At the transition-state theory on optB88-vdW//r2SCAN+rVV10 (no better than guessing on published processes) level, the initial uptake of bis(tert-butylimido)bis(dimethylamido)molybdenum after the inhibitor aniline (100 Pa; a layer with a one-molecule gap in each cell wherever it stays) on pristine Mo(110) compared to a-SiO2 with a surface OH density of 4.1 per nm² (precursor pressure of 10 Pa) (remark: r2SCAN+rVV10 missed its lab check on sticking probabilities; first steps on ideal surfaces, not a film's selectivity; one patch of a glass that a learned potential made; the limits are for a further step that takes 1 s or no time; the slab has a lower form; this approach missed its lab check on selectivity; uptake on Mo(110) is rough; uptake on SiO2 may be too high) shows a lower limit of log10 of the uptake rate on Mo(110) over that on SiO2 (250 °C) of -5.1, a lower limit of log10 of the uptake rate on Mo(110) over that on SiO2 (350 °C) of -8.0, a upper limit of log10 of the uptake rate on Mo(110) over that on SiO2 (250 °C) of -0.7 and a upper limit of log10 of the uptake rate on Mo(110) over that on SiO2 (350 °C) of -2.1.